r2SCAN run on Ag6F8Rh (R-3m, No. 166) finished: plasma frequency = 1.69 eV, rms Fermi velocity = 2.76 ×10⁵ m/s, resistivity times mean free path = 49.1 ×10⁻¹⁶ Ω m², lowest plasma frequency = 1.41 eV, highest plasma frequency = 1.81 eV, resistivity times mean free path along best axis = 43.0 ×10⁻¹⁶ Ω m²
r2SCAN run on AuPt2Sc4Zn (R-3m, No. 166) finished: plasma frequency = 4.48 eV, rms Fermi velocity = 4.86 ×10⁵ m/s, resistivity times mean free path = 12.5 ×10⁻¹⁶ Ω m², lowest plasma frequency = 4.11 eV, highest plasma frequency = 4.65 eV, resistivity times mean free path along best axis = 11.7 ×10⁻¹⁶ Ω m²
r2SCAN run on Ni6PtV (P-6m2, No. 187) finished: plasma frequency = 3.56 eV, rms Fermi velocity = 2.35 ×10⁵ m/s, resistivity times mean free path = 10.8 ×10⁻¹⁶ Ω m², lowest plasma frequency = 3.52 eV, highest plasma frequency = 3.59 eV, resistivity times mean free path along best axis = 9.83 ×10⁻¹⁶ Ω m²
r2SCAN run on Ag2RhY3 (P-3m1, No. 164) finished: plasma frequency = 5.02 eV, rms Fermi velocity = 5.61 ×10⁵ m/s, resistivity times mean free path = 11.5 ×10⁻¹⁶ Ω m², lowest plasma frequency = 4.91 eV, highest plasma frequency = 5.08 eV, resistivity times mean free path along best axis = 11.2 ×10⁻¹⁶ Ω m²